1. CrV4S8 [P63/mmc]: DFT-r2SCAN vibrational contribution to the free energy at 50 K 53 meV/atom, vibrational contribution to the free energy at 100 K 51 meV/atom, vibrational contribution to the free energy at 200 K 42 meV/atom, vibrational contribution to the free energy at 298 K 25 meV/atom, vibrational contribution to the free energy at 600 K -68 meV/atom, vibrational contribution to the free energy at 1000 K -249 meV/atom